K2SnTe5 (space group I4/mcm) by HSE06 => computed direct gap Eg^dir 1.48 eV
WFeSn (space group F-43m) by HSE06 => computed direct gap Eg^dir 1.67 eV
BaF2 (space group P42/mnm) by HSE06 => computed direct gap Eg^dir 7.96 eV, crystal density 4.05 g/cc; vs measured: BaF2 (Fm-3m): density 4.89 g/cm³ (undoped); BaF2 (fluorite, Fm-3m): smallest direct gap 11.0 eV (single crystal, Γ15-Γ1 interband transition, above exciton peak, reflection spectra)
CsCa(OH)3 (space group R3c) by r²SCAN => computed direct gap Eg^dir 5.06 eV